Calculated properties

At the r2SCANh level, calcium magnesium zinc oxide (CaMg<sub>12</sub>Zn<sub>23</sub>O<sub>36</sub>) [No. 8] shows a magnetic moment of 0.00 μB/atom.
At the r2SCAN meta-GGA level, the (051) surface of AgZn3GaS5 [C2221] shows a surface energy of 0.59 J/m2.